Calculated properties

Within HSE, YBiO<sub>4</sub> in P4/nbm, #125 is found to have a calculated least direct gap of 2.57 eV, a calculated band gap with spin-orbit coupling of 2.58 eV, a density of 7.71 g/cm³ and an energy above competing phases of 24 meV/atom.
Ca<sub>2</sub>Hf<sub>7</sub>O<sub>16</sub> in P-31m, #162 was studied in r²SCAN, where its bulk modulus equals 191 GPa.
Ba4Cd4Ge19 in I-43m was studied in HSE, where its calculated least direct gap equals 0.45 eV and its calculated band gap with spin-orbit coupling equals 0.39 eV.
Ba<sub>3</sub>Ga<sub>3</sub>Ge<sub>2</sub>NbO<sub>14</sub> in P321, #150 was studied in r²SCAN, where its net magnetic moment equals 0.00 μB/atom.
Within r²SCAN, SiO<sub>2</sub> (silicon(IV) oxide) in P-62c, #190 is found to have a density of 1.77 g/cm³, an energy above competing phases of 40 meV/atom and a cohesive energy of 6.43 eV/atom. Measurements on SiO2 (amorphous) find a cohesive energy of 1851.5 kJ/mol (298 K, enthalpy of atomisation from thermochemical data). Measurements on SiO2 (phase not stated) find a density of 2.65 g/cm³ (crystalline).
Within r2SCANh, Mg<sub>23</sub>Cd<sub>7</sub>AuGaO<sub>32</sub> in Cm, #8 is found to have a calculated band gap of 2.53 eV.
Zr4N5 in C2/m was studied in r²SCAN, where its volume equals 13.2 Å³/atom.
LiTiTa<sub>2</sub>N<sub>4</sub> in P-3m1, #164 was studied in r²SCAN, where its net magnetic moment equals 0.03 μB/atom.